Simulation summary

Task: estimate the rSCAN result for a (001)-oriented surface of YAgSe2 [P-42_1m, #113] (12.8 Å thin film) (remark: doubtful: it includes the strain energy of another functional's geometry).
Answer: surface energy 0.49 J/m2

Task: estimate the DFT-r2SCAN result for a (001)-oriented surface of CdTe [Pnma, #62] (11.5 Å thin film).
Answer: surface energy 0.14 J/m2

Task: estimate the DFT-PBEsol result for a (010)-oriented surface of ordered GaP0.75Sb0.25 [Cm, #8] (4.0 Å thin film).
Answer: surface energy 0.57 J/m2

Q: What does TM give for the (110) surface of Ir2ZnGa [P4/mmm] (8.5 Å film) (remark: doubtful: it includes the strain energy of another functional's geometry)?
A: The surface energy is 2.36 J/m2.

Task: estimate the DFT-r2SCAN result for a (11-20)-oriented surface of V4ZnGeC2 [P-6m2, #187] (4.4 Å thin film).
Answer: surface energy 2.50 J/m2

Task: estimate the DFT-PBEsol result for a (11-20)-oriented surface of TlCdSbBr6 [P312, #149] (10.7 Å thin film).
Answer: surface energy 0.14 J/m2

Q: What does DFT-HSE06 give for a (100)-oriented surface of La2YNi2B2N3 [I4/mmm, #139] (7.3 Å thin film) (remark: doubtful: it includes the strain energy of another functional's geometry)?
A: The surface energy is 1.52 J/m2.

Task: estimate the r2SCAN+SOC result for a (110)-oriented surface of MoAs2 [Cmc2_1, #36] (9.3 Å thin film) (remark: doubtful: it includes the strain energy of another functional's geometry).
Answer: surface energy 1.56 J/m2

Task: estimate the DFT-r2SCAN result for a (100)-oriented surface of Pb2SnS3 [Immm, #71] (6.2 Å thin film).
Answer: surface energy 0.56 J/m2

Q: What does MACE-MPA-0 (machine-learned potential) give for the (100) surface of NiCu [Pnma] (3.5 Å film)?
A: The surface energy is 1.76 J/m2.

Task: estimate the DFT-r2SCAN result for a (100)-oriented surface of LaScP [I4/mmm, #139] (4.2 Å thin film).
Answer: surface energy 1.01 J/m2

Task: estimate the DFT-PBEsol result for a (11-20)-oriented surface of YAlCO [R-3m, #166] (8.6 Å thin film).
Answer: surface energy 1.89 J/m2

Task: estimate the HSEsol result for a (100)-oriented surface of Ti2RuCoSi2 [Pmn2_1, #31] (5.7 Å thin film) (remark: doubtful: it includes the strain energy of another functional's geometry).
Answer: surface energy 2.75 J/m2

Task: estimate the DFT-HSE06 result for a (10-11)-oriented surface of LaY4Al2 [R-3m, #166] (4.5 Å thin film) (remark: doubtful: it includes the strain energy of another functional's geometry).
Answer: surface energy 1.29 J/m2

Task: estimate the DFT-PBEsol result for a (101)-oriented surface of Y2Sc4Sn3O2 [I4/mmm, #139] (8.5 Å thin film).
Answer: surface energy 1.24 J/m2

Q: What does PET-OMat-S (machine-learned potential) give for a (110)-oriented surface of MgAgCuIn [F-43m, #216] (4.6 Å thin film)?
A: The surface energy is 0.68 J/m2.

Task: estimate the HSEsol result for a (110)-oriented surface of RuCoGaGe [F-43m, #216] (4.2 Å thin film) (remark: doubtful: it includes the strain energy of another functional's geometry).
Answer: surface energy 1.29 J/m2

Task: estimate the DFT-PBEsol result for a (100)-oriented surface of NaPrTiO4 [P4/nmm, #129] (9.3 Å thin film).
Answer: surface energy 0.85 J/m2

Q: What does SevenNet-l3i5 (machine-learned potential) give for a (001)-oriented surface of rutile-type PdF2 [P4_2/mnm, #136] (6.9 Å thin film)?
A: The surface energy is 0.47 J/m2.

Q: What does DFT-r2SCAN give for a (110)-oriented surface of Ra2LaOsO6 [Fm-3m, #225] (6.1 Å thin film) (remark: not the ground state)?
A: The surface energy is 1.18 J/m2.

Q: What does r2SCAN+rVV10 give for the (110) surface of TiNi4Al5 [P4/mmm] (4.0 Å film) (remark: doubtful: it includes the strain energy of another functional's geometry)?
A: The surface energy is 1.96 J/m2.

Q: What does DFT-r2SCAN give for a (10-11)-oriented surface of Hf4C3 [R-3m, #166] (8.5 Å thin film)?
A: The surface energy is 3.39 J/m2.

Task: estimate the DFT-PBEsol result for a (100)-oriented surface of CaCuSn [P4/nmm, #129] (4.4 Å thin film).
Answer: surface energy 0.88 J/m2

Task: estimate the MACE-MPA-0 (machine-learned potential) result for the (100) surface of Ni2Si [P4/nmm] (8.5 Å film).
Answer: surface energy 1.84 J/m2